ordered Mg0.125Zn0.875Se (space group F-43m), Be dopant on a Zn site, an ordered alloy, on the 24g site with 4 Se neighbours at a mean 2.46 Å by r2SCAN meta-GGA -> beryllium Bader net charge at a total defect charge of 0 1.64 e
Ir(cyclo[CCH2CH2CHCHCH2CH2CH])* → Ir* + cyclo[CCH2CH2CHCHCH2CH2CH]* on the Ir(211) surface bearing 3.7 O per nm², 1.09 nm² cell by harmonic transition-state theory on RPBE//rev-vdW-DF2 (remark: no saddle, and the path may rise further) -> 200 °C forward rate constant, log10(k/s⁻¹) -18.6, 300 °C forward rate constant, log10(k/s⁻¹) -13.2, 400 °C forward rate constant, log10(k/s⁻¹) -9.3, log10 of the reverse rate constant in s⁻¹ at 300 °C, per site at unit coverages -0.8
Ar segregated at the Σ5 (210)[001] symmetric tilt grain boundary in bcc Mo, one solute atom per 0.89 nm² by DFT (PBEsol) (remark: the same calculation in r2SCAN missed its lab check) -> lowest segregation energy, referenced to a substitutional site in bulk Mo (negative values favour segregation) -1.79 eV
amorphous InGaO_x (In/Ga = 1/5), O atom (bonded to 3 Ga at 1.84 to 2.03 Å) (the higher in coupling of 2 such), defect-free, quenched sample 3 by LAK on r2SCAN geometries (remark: such values missed their lab check; a learned potential made the glass) -> ¹⁷O QCC (C_Q) 5.04 MHz
cobalt disilicide (space group Fm-3m), added Ir atom, having taken the site of one Co, which it pushed off by RPBE + defect scattering theory (remark: not checked against measurements; less reliable, as a host atom has left its site) -> dρ_0/dc (c → 0) 8.73 μΩ cm per at.%
β-Si3N4(10-10) with NH2 and NH coverages of 4.5 and 4.5 nm⁻², band of the Si-N stretch of NH2 bonded to Si (mixed with the motion of the slab's own bonds; one mode per cell) at the reacting site after the step N-H* + SiMe3(NMe2) → N-SiMe3* + HNMe2, 1.3 nm² cell by HSE06-D3(BJ) (remark: such values missed their lab check in r2SCAN+rVV10; the product may have lower forms) -> harmonic wavenumber 843 1/cm
SiO2/Si(001) (model 2), Si dangling bond (backed by three Si, a centre of the Pb family) near the interface, 1.1 Å into the Si from interface 1, total charge 0, reaction: Si• + H2 → Si-H + H by HSE06 hybrid DFT (remark: one path at one site in one model; this method missed its lab check) -> ΔE_rxn (separated reactants → separated products) 1.19 eV
rock-salt GaN co-doped with 16.7 at.% Mg and 16.7 at.% Sn (cation basis), stress-free, one quasi-random Ga32Mg8Sn8N48 cell by r2SCAN+rVV10 -> V per cation 19.87 Å3
MgO (space group Fm-3m), Sc on Mg's site next to a vacancy of Mg, charge 0, spin 1/2, about Cs symmetry by HSE06 hybrid DFT (remark: HSE06, which gave the structure, may spread the hole too far) -> total net spin on magnesium atoms -0.02 electrons, total net spin on oxygen atoms 1.02 electrons, total net spin on scandium atoms 0.00 electrons
a-In–Ga–Zn–O with cation ratio In:Ga:Zn = 2:3:1, Zn atom (bonded to 4 O at 1.92 to 2.08 Å), defect-free, quenched sample 6 by LAK on r2SCAN geometries (remark: such values missed their lab check; a learned potential made the glass) -> electric quadrupole interaction constant C_Q(⁶⁷Zn) 21.8 MHz
SiHCl3 on CO-precovered (5.7 nm⁻²) Ni-terminated δ-Ni2Si(100), b<a<c, 1.05 nm² cell by rev-vdW-DF2 (remark: this method missed its lab check on clean surfaces; the layer rearranges into a higher form than its reference, and a lower one may exist; it may split as it lands) -> surface binding energy of the adsorbate, Eb (negative if bound) -0.60 eV
Mn diffusion along the Σ7 (21-30)[0001] symmetric tilt grain boundary in hcp Ru by DFT (PBEsol) (remark: the same calculation in r2SCAN missed its lab check) -> E(substitutional Mn) − E(most stable Mn state there) 0.00 eV, energy of substitutional Mn paired with an Ru-site vacancy, relative to the lowest-energy Mn state there 0.92 eV, Mn interstitial(cy) energy relative to the Mn ground-state configuration there 0.35 eV
amorphous InZnO_x (In/Zn = 1/5), Zn atom (neighbours O at 1.94, 1.97, 1.97 and 1.99 Å; nearest metal Zn at 2.76 Å; 2.33 Å from the defect) at interstitial H (charge +1; as a hydroxyl; nearest metals Zn at 2.3 Å, Zn at 2.3 Å, Zn at 2.6 Å, Zn at 2.6 Å and Zn at 2.7 Å) by LAK ΔSCF on r2SCAN geometries (remark: not checked against measurements; a learned potential made the glass; without the cell's charged background, about 0.2 eV higher per unit of positive charge) -> Zn 2p core-level binding energy shift relative to the Zn average in the defect-free film -0.25 eV
amorphous Si2N2O with 1.7 NH2, 3.4 OH and 3.4 NH per nm², etch step (*NH)2(*O)Si(OH) + HF(g) → (*NH)2SiF(OH) + *OH (HF breaking the Si-O back bond), at the Si that starts bonded to O at 1.62, O at 1.66, N at 1.70 and N at 1.73 Å, whose 1.66 Å bond breaks, 1.18 nm² cell by transition-state theory on r2SCAN+rVV10 (remark: this method missed its lab check on barriers; a higher saddle may lie on the way; its edge-sharing tetrahedra may be unusually reactive; one patch of a glass that a learned potential made; one site of one small amorphous model; the surface is metastable, as it has a lower form) -> log₁₀[r(1 Torr, 250 °C)/s⁻¹] for reaction from the gas phase (r per free site) -6.2, log₁₀[r(1 Torr, 600 °C)/s⁻¹] for reaction from the gas phase (r per free site) -2.6, base-10 logarithm of the first-order rate constant in s⁻¹ for reaction of the adsorbed reactant at 25 °C -18.0, base-10 logarithm of the first-order rate constant in s⁻¹ for reaction of the adsorbed reactant at 250 °C -4.7, base-10 logarithm of the first-order rate constant in s⁻¹ for reaction of the adsorbed reactant at 600 °C 2.4
transition state of the gas-phase addition MoO2(acac)2 + HCHO → Mo(HCOO)(acac)2(OH), triplet path, step 1 of 2; acac: acetylacetonate by ωB97X-D3(BJ) -> absolute value of the imaginary frequency 409 1/cm, O–C bond length (additional bond between the reactants) 1.87 Å, Mayer bond order of the additional O–C bond between the two reactants 0.33, sum of Hirshfeld charges on the atoms of the first reactant 0.01 e, excess of spin-up over spin-down electrons on the first reactant's atoms 1.66
Ge(OH)3-SiH3 + NH4⁺/F⁻ (aqueous Ge–Si cleavage, SiGe cluster model), 3 further explicit waters, etchant at 1 mol/L, its parts already together, associative path by ωB97M-V/C-PCM//B3LYP-D4 (remark: this method missed its lab check; the change with temperature is unreliable; ωB97M-V's barriers for Ge and SiGe are far above those from measured etch rates) -> log10(k_Eyring/s⁻¹) per bond at 80 °C with 1 mol/L pre-associated etchant -9.4
SiH3N(CH3)2 + HBr → SiH2BrN(CH3)2 + H2 (gas-phase protonolysis) by transition-state theory with Eckart tunneling on PW6B95-D3(BJ)//ωB97X-D3(BJ) (remark: the same calculation in ωB97M-V missed its lab check on rates) -> log10 rate constant (cm3 molecule-1 s-1, 100 °C, high-P limit) -27.1, log10 rate constant (cm3 molecule-1 s-1, 200 °C, high-P limit) -24.2, log10 rate constant (cm3 molecule-1 s-1, 300 °C, high-P limit) -22.3, log10 rate constant (cm3 molecule-1 s-1, 400 °C, high-P limit) -20.9
(001)-oriented anatase TiO2 after surface hydroxylation (4.7 × 10¹⁴ terminal OH groups/cm²), O atom (in ClHOTi; bonded to H and Ti; accepting an H bond from O, donating an H bond to O) of the adsorbed product of the step (O)2TiCl2* + H2O → (O)2TiCl(OH)* + HCl (earlier: TiCl4 binds at O-H and loses Cl as HCl, then the grafted group loses Cl as HCl to another O-H), coverage 0.78 per nm² by HSE06 ΔSCF on r2SCAN+rVV10 geometries (remark: its lab check passed, but had no case like this; the real surface's full reconstruction is left out; the product may have lower forms) -> O 1s core ionization energy (relative to the vacuum level of the surface with no adsorbate, calibrated using one experimental peak) 536.88 eV, binding energy offset of the oxygen 1s photoemission peak from the substrate's own peak 1.13 eV
4H-SiC (P63mc) with O on 2.78% of the C sites (1.3×10²¹ cm⁻³), periodic array of neutral dopants, site beside 4 Si (quasi-cubic), at the undoped r2SCAN lattice, site symmetry m, no spin-orbit coupling by TASK on r2SCAN geometries (remark: not checked against measurements; another form is close in energy, and other methods may prefer it; one dopant per cell can't show mixed charge states) -> host-band free-carrier count per dopant 0.00
4H-SiC (space group P63mc), N on C's site next to O on C's site, on the hexagonal site of C and the quasi-cubic site of C, net spin 1 μB at charge 0 and 0 μB at charge -1, in a metastable form at charge 0 by r2SCAN + one-dimensional multiphonon theory with HSE06 coupling (remark: one charge is never the lowest (negative U); it has rearranged away from the named sites; one vibration describes it poorly; such values missed their lab check badly, and real capture can be far faster) -> direct NMP electron capture cross section, 300 K, charge state 0 1.3e-17 cm²
oxygen at an interstitial site near the junction of orthorhombic-phase HfO2(100) and amorphous SiO2, 1.2 Å into the amorphous SiO2 from interface 1, bonded to 2 O at charge +2, bonded to 1 Hf + 1 Si at charge -2 by r2SCAN meta-GGA (remark: one site in one model; includes a wider rearrangement of the stack; the defect moves or rebonds away from this site; its depth differs with its charge; the same calculation in HSE06 missed its lab check) -> Et − EV (+1/0, o-HfO2) 0.91 eV
Si(111) with one Cl on each top Si atom, etch step F(g) → F (on the site's own Si), with none of the surface's bonds parted (the first reaction of F• near the Si-Si back bond of (*Si)3SiCl), 1.15 nm² cell by r2SCAN+rVV10 (remark: this method missed its lab check on barriers; another bond may react more easily; its electronic state is in doubt; semilocal DFT tends to lower or remove radicals' barriers; the etchant has already bound at the start; the saddle may be that of another motion) -> activation barrier relative to the initial state 0.39 eV, ETS relative to the separated reactants -2.58 eV
beta-gallium(III) oxide (space group C2/m), Hf–vacancy complex (Hf_Ga–V_O), on the Ga site with 6 O neighbours at a mean 2.00 Å and the O site with 4 Ga neighbours at a mean 2.01 Å, net spin 1 μB at charge +2 and 0 μB at charge +1, in a metastable form at charge +2 and +1 by DD-r2SCAN (remark: one charge is never the lowest (negative U); the pair isn't bound at some charges; such values missed their lab check) -> emission bandwidth at 0 K for electron capture by a center of charge +2 0.49 eV
gas-phase formation of Ir(C2H5)(CO)4 and ZnH(C2H5) from IrH(CO)4 and Zn(C2H5)2 via ligand exchange by ωB97X-D3(BJ) -> Ir–C internuclear separation for the new bond in the first-listed product 2.17 Å, Ir-C Mayer BO (bond formed, product 1) 0.78, Hirshfeld charge of Ir in the first product 0.04 e, d(Zn–H) of the new bond in the second product 1.54 Å, Mayer's bond order for the new zinc-hydrogen bond in the second-listed product 0.94, partial atomic charge of zinc in the second product (Hirshfeld method) 0.41 e